Relaxed structures from a DFT study of these cases:
- the reaction Sc* + F* + Hacnac(g) → Sc(acnac)* + HF(g) (acnac = 4-iminopent-2-en-2-olate) at a top Sc atom (originally bonded to 5 F) on ScF3(100) at its fivefold site
- the reaction Sc(acnac)* + 2 F* → Sc vacancy + ScF2(acnac)(g) (acnac = 4-iminopent-2-en-2-olate) at a top Sc atom (originally bonded to 5 F) on ScF3(100) at its fivefold site
- the reaction Sc* + 3 F* → Sc vacancy + ScF3(g) at a top Sc atom (originally bonded to 5 F) on ScF3(100) at its fivefold site
- the reaction Sc* + 3 F* + Hacnac(g) → Sc vacancy + ScF2(acnac)(g) + HF(g) (acnac = 4-iminopent-2-en-2-olate) at a top Sc atom (originally bonded to 5 F) on ScF3(100) at its fivefold site
- the etch reaction ScF3(s) + Hacnac(g) → ScF2(acnac)(g) + HF(g) (acnac = 4-iminopent-2-en-2-olate) of bulk ScF3 (Pm-3m)
- a top Sc atom (originally bonded to 5 F) carrying 1 acnac (the surface has 1 F fewer; acnac = 4-iminopent-2-en-2-olate) on ScF3(100) at its fivefold site

They can include metastable forms and reference structures, such as a clean host or a free molecule. Learned potentials proposed many of the starting structures, and made any amorphous part.

A slab (C5F89H8NOSc30), relaxed in r2SCAN+rVV10 with the first 35 atoms held:
134
Lattice="12.7155 0 0 0 12.7155 0 0 0 32.5" pbc="T T F"
F 8.837 1.39 6.002
F 1.21 3.934 6.002
F 6.298 6.477 6
F 11.379 9.02 6.001
F 3.749 11.561 6.002
Sc 8.912 1.263 7.825
Sc 1.282 3.806 7.824
Sc 6.368 6.349 7.822
Sc 11.455 8.892 7.823
Sc 3.825 11.435 7.824
F 10.866 0.598 7.906
F 0.639 1.844 7.917
F 3.237 3.141 7.907
F 5.725 4.387 7.915
F 8.323 5.684 7.906
F 10.812 6.931 7.918
F 0.694 8.227 7.903
F 3.183 9.474 7.919
F 5.78 10.771 7.904
F 8.268 12.017 7.918
F 4.487 0.663 8.087
F 6.963 1.904 8.101
F 9.573 3.205 8.089
F 12.049 4.447 8.099
F 1.943 5.748 8.091
F 4.419 6.989 8.096
F 7.029 8.292 8.088
F 9.506 9.533 8.1
F 12.117 10.835 8.087
F 1.877 12.076 8.102
Sc 0.005 0.001 8.293
Sc 5.091 2.544 8.293
Sc 10.177 5.087 8.293
Sc 2.548 7.63 8.292
Sc 7.634 10.173 8.293
F 8.972 1.14 9.977
F 1.335 3.699 9.976
F 6.425 6.202 9.957
F 11.52 8.777 9.977
F 3.908 11.319 9.975
F 12.639 0.128 10.208
F 5.014 2.69 10.206
F 10.116 5.264 10.203
F 2.46 7.767 10.209
F 7.555 10.318 10.21
Sc 8.91 1.259 11.948
F 9.529 3.196 11.889
Sc 1.278 3.802 11.929
Sc 6.367 6.357 11.903
F 6.968 8.277 11.885
Sc 11.447 8.878 11.929
Sc 3.827 11.44 11.925
F 4.428 0.649 12.006
F 6.973 1.865 11.992
F 12.073 4.415 12.014
F 1.884 5.731 12.023
F 4.434 6.955 11.972
F 9.528 9.5 12.01
F 12.067 10.799 12.023
F 1.902 12.04 11.952
F 10.827 0.637 12.22
F 0.675 1.891 12.203
F 3.187 3.206 12.183
F 5.762 4.45 12.216
F 8.27 5.746 12.213
F 10.847 6.97 12.204
F 0.644 8.283 12.223
F 3.221 9.528 12.204
F 8.305 12.053 12.194
Sc 5.097 2.543 12.265
Sc 10.171 5.062 12.259
Sc 2.552 7.623 12.268
Sc 7.633 10.153 12.283
F 5.729 10.836 12.252
Sc 0.011 12.696 12.264
F 8.884 1.586 13.946
F 1.226 3.924 14.005
F 6.287 6.582 13.958
F 11.355 8.981 14.004
F 3.698 11.606 13.998
F 5.079 2.467 14.225
F 10.228 4.941 14.222
F 2.632 7.528 14.233
F 7.606 9.746 14.213
F 0.164 12.549 14.218
F 8.166 12.038 15.031
F 10.765 0.499 15.913
Sc 8.834 1.062 15.855
Sc 1.267 3.806 15.918
Sc 6.388 6.456 15.867
Sc 11.421 8.842 15.912
Sc 3.804 11.494 15.906
F 0.661 1.914 16.12
F 5.748 4.555 16.089
F 8.221 5.723 16.1
F 0.586 8.217 16.115
F 3.233 9.593 16.129
F 5.712 10.921 16.132
F 7.001 1.819 16.168
F 9.514 2.988 16.239
F 3.134 3.199 16.217
F 10.781 6.98 16.189
Sc 7.714 10.422 16.235
F 4.399 0.63 16.302
F 12.123 4.392 16.311
F 1.904 5.666 16.283
F 4.525 7.009 16.314
F 7.014 8.285 16.299
F 9.602 9.607 16.279
F 12.12 10.677 16.293
Sc 12.69 12.672 16.332
Sc 5.119 2.591 16.353
Sc 10.125 4.946 16.351
Sc 2.557 7.633 16.363
F 1.954 12.041 16.386
O 8.412 12.251 17.381
F 12.427 0.148 18.15
F 5.202 2.674 18.19
F 10.017 5.036 18.187
F 2.51 7.771 18.196
N 7.393 9.899 18.324
H 6.966 8.982 18.404
H 10.167 1.23 18.482
H 8.54 1.963 18.493
C 8.569 12.545 18.651
C 9.165 1.172 18.922
C 7.628 10.424 19.497
C 8.217 11.702 19.669
H 9.258 1.372 19.986
H 7.038 8.631 20.54
C 7.244 9.681 20.743
H 8.384 12.044 20.68
H 6.347 10.133 21.173
H 8.031 9.752 21.494

A slab (C5F89H8NOSc30), relaxed in r2SCAN+rVV10 with the first 35 atoms held:
134
Lattice="12.7155 0 0 0 12.7155 0 0 0 32.5" pbc="T T F"
F 8.837 1.39 6.002
F 1.21 3.934 6.002
F 6.298 6.477 6
F 11.379 9.02 6.001
F 3.749 11.561 6.002
Sc 8.912 1.263 7.825
Sc 1.282 3.806 7.824
Sc 6.368 6.349 7.822
Sc 11.455 8.892 7.823
Sc 3.825 11.435 7.824
F 10.866 0.598 7.906
F 0.639 1.844 7.917
F 3.237 3.141 7.907
F 5.725 4.387 7.915
F 8.323 5.684 7.906
F 10.812 6.931 7.918
F 0.694 8.227 7.903
F 3.183 9.474 7.919
F 5.78 10.771 7.904
F 8.268 12.017 7.918
F 4.487 0.663 8.087
F 6.963 1.904 8.101
F 9.573 3.205 8.089
F 12.049 4.447 8.099
F 1.943 5.748 8.091
F 4.419 6.989 8.096
F 7.029 8.292 8.088
F 9.506 9.533 8.1
F 12.117 10.835 8.087
F 1.877 12.076 8.102
Sc 0.005 0.001 8.293
Sc 5.091 2.544 8.293
Sc 10.177 5.087 8.293
Sc 2.548 7.63 8.292
Sc 7.634 10.173 8.293
F 8.98 1.134 9.996
F 1.346 3.691 9.972
F 6.415 6.205 9.971
F 11.535 8.778 9.973
F 3.936 11.306 9.97
F 12.604 0.151 10.203
F 5.004 2.698 10.207
F 10.106 5.245 10.205
F 2.471 7.771 10.21
F 7.519 10.357 10.201
Sc 1.287 3.805 11.923
Sc 6.37 6.351 11.922
F 6.983 8.268 11.88
Sc 11.446 8.889 11.925
F 9.53 9.528 11.935
Sc 3.819 11.44 11.918
F 1.906 12.068 11.85
F 4.463 0.635 12.003
Sc 8.916 1.259 11.978
F 6.985 1.894 11.96
F 9.563 3.185 11.956
F 12.09 4.445 11.995
F 1.916 5.727 11.996
F 4.448 6.978 12.013
F 12.091 10.799 12.015
F 0.659 1.905 12.211
F 3.186 3.179 12.198
F 5.74 4.456 12.236
F 8.268 5.723 12.214
F 10.824 6.99 12.189
F 0.633 8.265 12.233
F 3.197 9.536 12.204
Sc 7.629 10.154 12.236
F 8.277 12.055 12.249
F 10.828 0.614 12.254
Sc 5.106 2.536 12.267
Sc 10.184 5.07 12.263
Sc 2.55 7.624 12.271
F 5.713 10.807 12.288
Sc 0.023 12.701 12.253
F 8.806 1.501 13.971
F 1.232 3.968 13.991
F 6.331 6.577 13.996
F 11.311 9.017 14.004
F 3.568 11.642 13.968
F 5.123 2.443 14.228
F 10.272 5.005 14.222
F 2.607 7.522 14.234
F 7.721 9.749 14.163
F 0.278 12.509 14.191
F 8.296 12 15.539
F 10.867 0.597 15.721
F 5.672 10.76 15.771
Sc 1.308 3.813 15.899
Sc 6.386 6.397 15.907
Sc 11.423 8.882 15.914
Sc 3.801 11.465 15.865
Sc 8.934 1.161 15.957
F 0.729 1.918 16.074
F 3.18 3.191 16.144
F 5.786 4.51 16.141
F 8.252 5.75 16.107
F 0.589 8.257 16.119
F 3.21 9.582 16.128
F 7.046 1.83 16.222
F 9.576 3.083 16.195
F 10.838 7.005 16.18
Sc 7.636 10.206 16.184
F 4.476 0.566 16.281
F 12.168 4.4 16.308
F 1.927 5.666 16.302
F 4.518 6.981 16.277
F 12.087 10.726 16.285
Sc 0 12.703 16.285
Sc 5.149 2.536 16.361
Sc 10.184 5.013 16.356
Sc 2.553 7.632 16.367
F 6.99 8.235 16.437
F 9.57 9.5 16.376
F 1.97 12.044 16.423
O 7.358 10.983 17.945
F 12.331 0.274 18.08
N 9.257 0.697 18.073
F 5.063 2.616 18.203
F 10.082 5.076 18.194
F 2.528 7.781 18.198
H 4.882 10.713 18.164
H 10.219 0.956 18.307
C 6.647 11.855 18.608
C 5.225 11.445 18.902
H 4.56 12.308 18.955
C 7.125 0.307 19.136
C 8.478 0.782 19.115
H 6.444 0.848 19.782
H 5.172 10.921 19.86
H 10.001 1.755 20.29
C 8.967 1.426 20.379
H 8.341 2.295 20.595
H 8.867 0.743 21.224

A slab (C5F89H8NOSc30), relaxed in r2SCAN+rVV10 with the first 35 atoms held:
134
Lattice="12.7155 0 0 0 12.7155 0 0 0 32.5" pbc="T T F"
F 8.837 1.39 6.002
F 1.21 3.934 6.002
F 6.298 6.477 6
F 11.379 9.02 6.001
F 3.749 11.561 6.002
Sc 8.912 1.263 7.825
Sc 1.282 3.806 7.824
Sc 6.368 6.349 7.822
Sc 11.455 8.892 7.823
Sc 3.825 11.435 7.824
F 10.866 0.598 7.906
F 0.639 1.844 7.917
F 3.237 3.141 7.907
F 5.725 4.387 7.915
F 8.323 5.684 7.906
F 10.812 6.931 7.918
F 0.694 8.227 7.903
F 3.183 9.474 7.919
F 5.78 10.771 7.904
F 8.268 12.017 7.918
F 4.487 0.663 8.087
F 6.963 1.904 8.101
F 9.573 3.205 8.089
F 12.049 4.447 8.099
F 1.943 5.748 8.091
F 4.419 6.989 8.096
F 7.029 8.292 8.088
F 9.506 9.533 8.1
F 12.117 10.835 8.087
F 1.877 12.076 8.102
Sc 0.005 0.001 8.293
Sc 5.091 2.544 8.293
Sc 10.177 5.087 8.293
Sc 2.548 7.63 8.292
Sc 7.634 10.173 8.293
F 9.011 1.203 9.997
F 1.358 3.737 9.976
F 6.439 6.254 9.972
F 11.555 8.872 9.97
F 3.931 11.325 9.974
F 12.581 0.07 10.207
F 4.985 2.675 10.205
F 10.062 5.124 10.206
F 2.456 7.742 10.213
F 7.519 10.263 10.208
F 6.988 1.91 11.94
Sc 1.291 3.809 11.931
Sc 6.371 6.358 11.924
Sc 11.451 8.893 11.923
Sc 3.825 11.444 11.924
F 1.902 12.044 11.871
F 4.446 0.645 12.04
Sc 8.918 1.269 11.982
F 12.088 4.434 12.013
F 4.445 6.98 11.987
F 10.845 6.982 11.962
F 6.989 8.275 12.037
F 9.535 9.525 11.992
F 0.673 1.9 12.091
F 1.9 5.731 12.081
F 8.299 12.059 12.095
F 3.194 3.202 12.208
F 9.554 3.194 12.15
F 5.751 4.456 12.176
F 8.274 5.745 12.227
F 0.646 8.293 12.225
F 3.216 9.535 12.187
F 12.072 10.805 12.183
Sc 0.026 12.712 12.249
F 10.841 0.648 12.267
Sc 5.11 2.544 12.266
Sc 10.192 5.098 12.262
Sc 2.554 7.632 12.276
Sc 7.639 10.178 12.272
F 5.723 10.829 12.26
F 8.691 1.261 13.977
F 1.196 3.817 14.018
F 6.251 6.481 13.992
F 11.256 8.727 13.984
F 3.634 11.582 13.998
F 0.418 -0.001 14.18
F 5.147 2.486 14.227
F 10.375 5.308 14.205
F 2.623 7.555 14.241
F 7.716 10.093 14.236
F 10.897 0.651 15.548
F 9.579 3.227 15.756
F 12.133 10.746 15.838
Sc 1.302 3.801 15.934
Sc 6.369 6.399 15.902
Sc 11.426 8.88 15.888
Sc 3.784 11.479 15.909
Sc 9.021 1.294 15.967
F 8.257 5.801 16.082
F 0.591 8.272 16.134
F 5.665 10.853 16.118
F 4.436 0.604 16.247
F 7.095 1.921 16.222
F 3.176 3.19 16.165
F 5.776 4.522 16.183
F 6.992 8.251 16.248
F 3.191 9.593 16.155
F 8.353 12.112 16.164
Sc 12.69 12.713 16.204
F 0.684 1.935 16.342
F 12.166 4.446 16.303
Sc 10.188 5.074 16.304
F 1.926 5.662 16.258
F 4.512 6.997 16.319
F 9.61 9.549 16.323
Sc 5.17 2.545 16.363
F 10.844 7.043 16.415
Sc 2.55 7.636 16.375
Sc 7.638 10.225 16.37
F 1.943 12.063 16.46
O 11.913 12.466 17.972
N 9.481 1.621 18.079
F 9.904 4.712 18.104
F 5.129 2.582 18.204
F 2.44 7.743 18.206
H 12.229 9.996 18.226
F 7.535 10.227 18.212
H 9.204 2.578 18.309
C 11.047 11.745 18.632
C 11.476 10.333 18.945
H 10.623 9.654 18.984
C 9.368 0.834 19.113
C 9.865 12.206 19.144
H 9.326 11.518 19.784
H 11.975 10.295 19.917
C 8.651 1.304 20.344
H 8.454 2.375 20.308
H 7.69 0.784 20.4
H 9.206 1.057 21.249

A slab (C5F89H8NOSc30), relaxed in r2SCAN+rVV10 with the first 35 atoms held:
134
Lattice="12.7155 0 0 0 12.7155 0 0 0 32.5" pbc="T T F"
F 8.837 1.39 6.002
F 1.21 3.934 6.002
F 6.298 6.477 6
F 11.379 9.02 6.001
F 3.749 11.561 6.002
Sc 8.912 1.263 7.825
Sc 1.282 3.806 7.824
Sc 6.368 6.349 7.822
Sc 11.455 8.892 7.823
Sc 3.825 11.435 7.824
F 10.866 0.598 7.906
F 0.639 1.844 7.917
F 3.237 3.141 7.907
F 5.725 4.387 7.915
F 8.323 5.684 7.906
F 10.812 6.931 7.918
F 0.694 8.227 7.903
F 3.183 9.474 7.919
F 5.78 10.771 7.904
F 8.268 12.017 7.918
F 4.487 0.663 8.087
F 6.963 1.904 8.101
F 9.573 3.205 8.089
F 12.049 4.447 8.099
F 1.943 5.748 8.091
F 4.419 6.989 8.096
F 7.029 8.292 8.088
F 9.506 9.533 8.1
F 12.117 10.835 8.087
F 1.877 12.076 8.102
Sc 0.005 0.001 8.293
Sc 5.091 2.544 8.293
Sc 10.177 5.087 8.293
Sc 2.548 7.63 8.292
Sc 7.634 10.173 8.293
F 8.961 1.173 10.018
F 1.327 3.703 9.971
F 6.412 6.194 9.969
F 11.538 8.802 9.97
F 3.91 11.32 9.982
F 12.659 0.107 10.211
F 5.031 2.695 10.208
F 10.092 5.228 10.202
F 2.466 7.769 10.21
F 7.527 10.355 10.193
F 6.937 8.289 11.822
Sc 1.275 3.804 11.923
Sc 6.366 6.361 11.918
Sc 11.451 8.887 11.921
Sc 3.826 11.443 11.934
F 4.401 0.659 12.012
Sc 8.909 1.263 12.026
F 6.958 1.85 12.037
F 9.495 3.215 12
F 12.06 4.392 12.011
F 1.852 5.744 12.016
F 4.428 6.935 12
F 9.516 9.476 11.967
F 1.899 12.013 11.977
F 10.88 6.972 12.118
F 12.04 10.809 12.053
F 10.848 0.669 12.211
F 0.707 1.883 12.199
F 3.193 3.242 12.155
F 5.782 4.454 12.249
F 8.277 5.789 12.214
F 0.652 8.319 12.239
F 3.245 9.521 12.21
Sc 7.631 10.156 12.212
F 8.334 12.026 12.183
Sc 5.094 2.549 12.27
Sc 10.173 5.079 12.251
Sc 2.549 7.624 12.268
F 5.74 10.856 12.253
Sc 0.011 12.702 12.274
F 8.877 1.442 14.011
F 1.222 3.913 13.997
F 6.327 6.645 13.995
F 11.285 8.922 14.001
F 3.741 11.582 14.018
F 7.576 9.639 14.136
F 5.012 2.484 14.226
F 10.266 5.136 14.211
F 2.633 7.508 14.229
F 0.172 12.533 14.224
F 8.035 11.993 15.016
F 10.711 0.341 15.872
F 9.475 3.062 15.926
Sc 1.241 3.778 15.909
Sc 6.371 6.473 15.907
Sc 11.393 8.807 15.911
Sc 3.765 11.479 15.931
Sc 8.795 1 16.041
F 0.558 8.178 16.043
Sc 7.649 10.342 16.035
F 6.926 1.756 16.134
F 0.594 1.9 16.118
F 5.751 4.574 16.074
F 3.187 9.575 16.123
F 3.101 3.162 16.203
F 8.219 5.801 16.16
F 9.523 9.523 16.246
F 4.379 0.604 16.324
Sc 5.099 2.584 16.348
F 12.107 4.407 16.275
Sc 10.102 4.924 16.299
F 1.897 5.637 16.276
F 4.509 7.025 16.324
F 10.765 6.975 16.345
F 12.077 10.625 16.328
F 5.667 10.825 16.259
Sc 12.632 12.647 16.339
Sc 2.524 7.61 16.352
F 6.982 8.346 16.434
F 1.916 12.017 16.373
O 8.263 11.852 17.381
N 9.255 1.63 18.09
H 9.555 2.604 18.113
F 9.98 4.676 18.144
F 12.445 0.121 18.164
F 5.133 2.732 18.181
F 2.418 7.761 18.181
H 8.505 9.441 18.559
C 8.43 11.588 18.665
H 6.891 10.114 18.858
C 7.957 10.23 19.088
C 9.37 1.088 19.264
C 8.97 12.462 19.553
H 10.096 2.916 20.13
H 8.086 10.063 20.154
C 9.942 1.874 20.404
H 9.077 12.127 20.576
H 10.903 1.433 20.684
H 9.291 1.816 21.277

A molecule (C5F2H8NOSc), relaxed in r2SCAN+rVV10:
18
C5F2H8NOSc
Sc -1.012 1.773 1.622
F -2.79 1.711 2.152
F 0.07 2.956 2.556
O -0.675 1.65 -0.351
C -0.164 0.756 -1.127
C -0.105 1.119 -2.576
C 0.307 -0.466 -0.68
C 0.301 -0.915 0.661
C 0.861 -2.288 0.904
N -0.159 -0.211 1.674
H 0.48 2.034 -2.693
H 0.33 0.331 -3.186
H -1.113 1.342 -2.932
H 0.715 -1.142 -1.418
H 1.892 -2.342 0.549
H 0.838 -2.556 1.959
H 0.291 -3.03 0.341
H -0.068 -0.722 2.546
